With RPBE, we obtain for UCo2Si2 (001) (#139) a N adsorption energy (RPBE) of -1.53 eV, an O adsorption energy (RPBE) of -2.10 eV and a difference in energy of adsorption (N minus O) at the GGA-RPBE level of 0.57 eV.
With RPBE, we obtain for Mn4Co5Ga (001) (#123) a N adsorption energy (RPBE) of -0.72 eV.